Calculated properties

Dy15AsO24 in R3
functional: hybrid DFT (HSE06)
remark: 4f levels left out
calculated energy gap: 4.4 eV

AcTa3O9 (100) in Pnma
functional: DFT (r2SCAN)
surface energy per unit area: 1.2 J m⁻²

Cu3AuO4 in P2/m
functional: DFT (r2SCAN)
maximum on-site magnetic moment: 0.59 μB
volume magnetization μ_0M: 0.00 T
magnitude of the spin polarisation of the Fermi-level density of states: 0.00 %
magnetic energy difference ΔE = E_other − E_FM (lowest-energy other order): -30 meV per magnetic atom

Ba4HfTi3O12 in I4mm
functional: r²SCAN+rVV10
V/N: 13 Å3/atom

TlInUS3 in Cmcm
functional: r²SCAN+rVV10
formation enthalpy: -1.0 eV atom⁻¹

Zn2Al2Te5 in P21
functional: HSEsol
net magnetic moment μ: 0.0 Bohr magnetons per atom

La10Mg5Ga2Ge3O29 in P1
functional: r²SCANh
calculated energy gap: 4.4 eV

BiSnI5 in C2/m
functional: r²SCAN+rVV10
V/N: 42 Å3/atom

Fe4Co3Pt in R-3m
functional: DFT (r2SCAN)
K_0: 195 GPa

RbOH in Cmc21
functional: DFT (r2SCAN)
V/N: 16 Å3/atom

NaAg2AlF6 in P21/c
functional: r²SCAN+rVV10
V/N: 12 Å3/atom

Lu9V6C14 in C2/m
functional: DFT (r2SCAN)
volumetric mass density: 9.44 g/cc
energy relative to competing phases: 10 meV atom⁻¹
cohesive energy of the solid: 6.55 eV atom⁻¹
DOS at the Fermi level: 0.33 per eV per atom

hafnon (HfSiO4)
functional: DFT (PBEsol)
net magnetic moment μ: 0.0 Bohr magnetons per atom

LaCu3SeS2 (011) in Pnma
functional: r²SCAN+rVV10
surface energy per unit area: 0.7 J m⁻²

CuMg23Cd7GaO32 in Cm
functional: r²SCANh
formation enthalpy: -2.4 eV atom⁻¹

Ti2TaC3 in Cmmm, (100) surface, slab: large
functional: learned potential, on a structure that it relaxed and DFT didn't
H adsorption energy from a machine-learned potential (geometry optimized with that potential, not DFT): 0.21 eV

W3TeSe5 in P-62m
functional: r²SCAN+rVV10
V/N: 22 Å3/atom

KHf2As3 in P-3m1, (01-12) surface
functional: r²SCAN+rVV10
surface energy per unit area: 0.8 J m⁻²

Y2Nb3N in P4/nmm
functional: DFT (r2SCAN)
V/N: 19 Å3/atom

PbGe5O12 in P-31m
functional: DFT (r2SCAN)
V/N: 10 Å3/atom

Ni3Ge2 in P-6m2, interstitial C
functional: DFT (r2SCAN)
binding energy of a single interstitial C atom: -2.48 eV
relaxation volume Ω_rel of an interstitial carbon atom: 11.0 Å^3
C-induced change in net cell magnetic moment (one atom added): 0.00 μB

Ru3IrB4 in P-6m2, slab: large
functional: DFT (r2SCAN)
DFT-r2SCAN NH3 adsorption energy: -1.34 eV
r²SCAN relative adsorption energy ΔΔE_ads(H2O − NH3): 0.54 eV

CsGaPo2 in I4/mcm, elements: metals
functional: DFT (r2SCAN)
minimum site-exchange energy of two unlike atoms: 3.07 eV

ZrTaOs2 in Fm-3m
functional: DFT (r2SCAN)
K_0: 259 GPa

Hf3Zr2Hg2C2N2 in R-3m
functional: DFT (r2SCAN)
net magnetic moment μ: 0.0 Bohr magnetons per atom

NaW4Si9P15 in P-3m1
functional: r²SCAN+rVV10
average surface energy of the equilibrium crystal shape: 0.56 J m⁻²
area fraction of the dominant facet family in the Wulff shape: 73 %
flatness of the Wulff construction: 5.26
particle elongation (Gibbs–Wulff construction): 1
equilibrium crystal shape (ECS) sphericity Ψ: 0.60
formation energy at a particle size of 5 nm: -0.150 eV atom⁻¹

Ge3SeS2 in C2/m
functional: hybrid DFT (HSE06)
calculated direct band gap: 0.68 eV

PtAg2 (131) in Cmcm, slab: large
functional: DFT (r2SCAN)
meta-GGA (r2SCAN) adsorption energy for *O: 1.49 eV
DFT-r2SCAN OH adsorption energy: 0.30 eV
r2SCAN adsorption energy of O relative to that of OH: 1.19 eV

Fe6CoPd in P4/mmm
functional: DFT (r2SCAN)
formation enthalpy: -0.1 eV atom⁻¹

In7GaS8 (100) in Pm
functional: r²SCAN+rVV10
surface energy per unit area: 0.6 J m⁻²

In9Sn7OTe15 in R3m
functional: r²SCAN+rVV10
net magnetic moment μ: 0.0 Bohr magnetons per atom

Hf8Si5P4S in Cmcm
functional: DFT (r2SCAN)
volumetric mass density: 9.23 g/cc
energy relative to competing phases: 61 meV atom⁻¹
cohesive energy of the solid: 6.11 eV atom⁻¹
DOS at the Fermi level: 0.33 per eV per atom